Crystal; Space group; Case; Functional; Remark; Result
Y₂Pt₁₀In₃Ga; No. 38; -; optB88-vdW; -; near-Fermi-level density of states (DOS, window half-width ≈ 0.4 eV) 0.287 states/eV per atom
Pb3Cd3S2Te4; P4mm; -; GGA-PBEsol; -; near-Fermi-level density of states (DOS, window half-width ≈ 0.4 eV) 0.235 states/eV per atom
HfMo₃Se₂Te₆; No. 156; +1.2% [0001] uniaxial strain; v2-sregTM; doubtful: the run may have ended in a false, metastable or unconverged electronic or spin state; near-Fermi-level density of states (DOS, window half-width ≈ 0.4 eV) 0.253 states/eV per atom
LaSb₂; No. 129; -; rMS-RPBEl; -; near-Fermi-level density of states (DOS, window half-width ≈ 0.4 eV) 0.691 states/eV per atom
TaMo4S6Se4; P3m1; -; rev-vdW-DF2; -; near-Fermi-level density of states (DOS, window half-width ≈ 0.4 eV) 0.488 states/eV per atom
Mn3Co2IrSi6; C2/m; -; AM05; -; near-Fermi-level density of states (DOS, window half-width ≈ 0.4 eV) 0.427 states/eV per atom
Pd₄NiAgSn₂; No. 129; -; GGA-PBEsol; -; near-Fermi-level density of states (DOS, window half-width ≈ 0.4 eV) 0.534 states/eV per atom
Ca₃Ag₂Sn₂As₄; No. 164; -; r²SCAN+rVV10; -; near-Fermi-level density of states (DOS, window half-width ≈ 0.4 eV) 0.133 states/eV per atom
SnCu₃O₄; No. 7; -; GGA-PBEsol; -; "near-Fermi-level density of states (DOS, window half-width ≈ 0.4 eV) 0.527 states/eV per atom; spin polarization P close to the Fermi level -27.43 %; maximum site-projected spin moment 0.323 Bohr magnetons"
Zr2NbPtS8; Imm2; -; rVV10; -; near-Fermi-level density of states (DOS, window half-width ≈ 0.4 eV) 0.418 states/eV per atom
V2MoS8; Cmm2; -; OFR2; -; near-Fermi-level density of states (DOS, window half-width ≈ 0.4 eV) 0.363 states/eV per atom
InSb₄Te₇; No. 164; under biaxial strain of +0.8% in the (0001) plane; r²SCAN+D3(BJ); -; "near-Fermi-level density of states (DOS, window half-width ≈ 0.4 eV) 0.240 states/eV per atom; strain energy 0.992 meV atom⁻¹; mean biaxial stress (tension positive) 0.538 GPa"
Sn₈GePb₇; No. 81; -2.4% biaxial strain parallel to (110), zero out-of-plane strain; WC; -; near-Fermi-level density of states (DOS, window half-width ≈ 0.4 eV) 0.174 states/eV per atom
SrRuO₃; No. 194; -; GGA-PBEsol; -; near-Fermi-level density of states (DOS, window half-width ≈ 0.4 eV) 0.623 states/eV per atom
NbMo₁₅; No. 221; -; HSE; -; "near-Fermi-level density of states (DOS, window half-width ≈ 0.4 eV) 0.447 states/eV per atom; Hill shear modulus 139.4 GPa; Young's modulus (Voigt–Reuss–Hill average) 359.5 GPa; stiffness matrix element C11 527.4 GPa; stiffness matrix element C12 162.2 GPa; stiffness matrix element C44 116.3 GPa"
MgPt2Ni; P4/mmm; spins alternating (100) planes; LDA; -; "near-Fermi-level density of states (DOS, window half-width ≈ 0.4 eV) 0.976 states/eV per atom; maximum site-projected spin moment 0.000 Bohr magnetons"
Fe₉Mo₃Co₂; No. 38; under 5 GPa; r²SCAN; doubtful; "near-Fermi-level density of states (DOS, window half-width ≈ 0.4 eV) 0.611 states/eV per atom; spin polarization P close to the Fermi level 5.95 %; maximum site-projected spin moment 3.037 Bohr magnetons"
RuInO₄; No. 14; -; r²SCAN; -; "near-Fermi-level density of states (DOS, window half-width ≈ 0.4 eV) 0.216 states/eV per atom; spin polarization P close to the Fermi level 49.87 %; maximum site-projected spin moment 1.944 Bohr magnetons"
TiCoRhSi; No. 65; under biaxial strain of +1% in the (001) plane; r²SCAN+rVV10; -; near-Fermi-level density of states (DOS, window half-width ≈ 0.4 eV) 0.589 states/eV per atom
WReS₂Te₂; No. 8; under 2 GPa; rVV10; -; near-Fermi-level density of states (DOS, window half-width ≈ 0.4 eV) 0.239 states/eV per atom
VNbO₄; No. 35; all spins aligned parallel; EV93; -; "near-Fermi-level density of states (DOS, window half-width ≈ 0.4 eV) 0.486 states/eV per atom; spin polarization P close to the Fermi level 86.28 %; maximum site-projected spin moment 1.605 Bohr magnetons"
Ge₃Sb₂Se₂Te₄; No. 160; -; rev-vdW-DF2; -; near-Fermi-level density of states (DOS, window half-width ≈ 0.4 eV) 0.279 states/eV per atom
HfZrTi₂Cu₄Si₈; No. 107; [110]–[001] shear strain: +3%; GGA-PBEsol; -; "near-Fermi-level density of states (DOS, window half-width ≈ 0.4 eV) 0.401 states/eV per atom; strain energy 4.758 meV atom⁻¹; shearing stress 3.596 GPa"
Cu8Ag3; C2/m; -; TM; -; near-Fermi-level density of states (DOS, window half-width ≈ 0.4 eV) 0.296 states/eV per atom